{"formula": "ordered Hf0.5Ti0.5Zn", "sg": "P4mm", "xc": "PBEsol", "Debye temperature (elastic) [K]": 326.3}
{"formula": "NbPdAl", "sg": "I4mm", "xc": "PBEsol", "Debye temperature (elastic) [K]": 431.4}
{"formula": "F3 K2 Rb1", "sg": "Immm", "xc": "PBEsol", "Debye temperature (elastic) [K]": 211.9}
{"formula": "Ag2 Al1 Ga1 S4", "sg": "I-4", "xc": "PBEsol", "Debye temperature (elastic) [K]": 269.4}
{"formula": "Au1 Mg1 Pd1 Y1", "sg": "F-43m", "xc": "PBEsol", "Debye temperature (elastic) [K]": 191.4}
{"formula": "Zr3Ta2Al", "sg": "Cmmm", "xc": "PET-MAD-S 1.6 (machine-learned potential)", "Debye temperature (elastic) [K]": 262.9}
{"formula": "TaNbWRu", "sg": "P4mm", "xc": "PBEsol", "Debye temperature (elastic) [K]": 351.6}
{"formula": "Be2 Cd1 S4 Te2 Zn3", "sg": "P1", "xc": "PET-MAD-S 1.6+D3(BJ) (machine-learned potential)", "Debye temperature (elastic) [K]": 321.3}
{"formula": "calcium chloride", "sg": "Fm-3m", "xc": "PET-OMAD-S (machine-learned potential)", "Debye temperature (elastic) [K]": 278.4}
{"formula": "C6 Si5 Sn1", "sg": "Pmm2", "xc": "PET-OMAD-S (machine-learned potential)", "Debye temperature (elastic) [K]": 882.1}
{"formula": "Ag1 Ir1 Ni2", "sg": "R-3m", "xc": "PBEsol", "Debye temperature (elastic) [K]": 375.4}
{"formula": "Mo2 Ni1 Rh1", "sg": "P4/mmm", "xc": "PBEsol", "Debye temperature (elastic) [K]": 473.6}
{"formula": "Ta3In", "sg": "P4/mmm", "xc": "HISS+SOC", "Debye temperature (elastic) [K]": 312.6}
{"formula": "BeCd4Se5", "sg": "I-4", "xc": "PBEsol", "Debye temperature (elastic) [K]": 215.1}
{"formula": "ordered Sn0.25Ge0.125Si0.625", "sg": "Cmm2", "xc": "GFN1-xTB (tight binding)", "Debye temperature (elastic) [K]": 326.8}
{"formula": "La1 Mo1 N3", "sg": "Cmcm", "xc": "PBEsol", "Debye temperature (elastic) [K]": 407.1}
{"formula": "F6 In1 Na1 Sn1", "sg": "P312", "xc": "HSE06", "Debye temperature (elastic) [K]": 179.6}
{"formula": "hafnium(IV) nitride", "sg": "C2/m", "xc": "PBEsol", "Debye temperature (elastic) [K]": 489.2}
{"formula": "SrNb2O6", "sg": "C2/m", "xc": "PBEsol", "Debye temperature (elastic) [K]": 427.0}
{"formula": "Ga6 S1 Sb3 Se2", "sg": "C2/m", "xc": "PET-OMAD-S (machine-learned potential)", "Debye temperature (elastic) [K]": 204.1}
{"formula": "Mg3CuS3Se", "sg": "Cm", "xc": "PBEsol", "Debye temperature (elastic) [K]": 236.0}
{"formula": "Na4 S1 Se3 Sn2 Te2", "sg": "P1", "xc": "PBEsol", "Debye temperature (elastic) [K]": 119.2}
{"formula": "Ag1 In2 Li1 S4", "sg": "I-4", "xc": "PBEsol", "Debye temperature (elastic) [K]": 228.5}
{"formula": "Ba1 Mg1 Se4 Zr1", "sg": "P4/nbm", "xc": "PBEsol", "Debye temperature (elastic) [K]": 173.5}